DFT results

According to PET-OMat-S+D3(BJ) (machine-learned potential), 2H-YCuO2 in #194 (remark: without LO-TO splitting) has a highest zone-center phonon frequency of 725 cm-1.

At the hybrid DFT (HSE06) level, CsAg2ScP2O8 in #164 (remark: without LO-TO splitting) shows a highest zone-center phonon frequency of 1153 cm-1.